Computed values

With DFT (r2SCAN), we obtain for Hf on Zn's site in Zn4SeS3 in P-43m (an ordered alloy) a distance from the Hf atom to its nearest neighbour, S (charge 0) of 2.42 Å and a displacement of the Hf atom from the lattice site (charge 0) of 0.39 Å.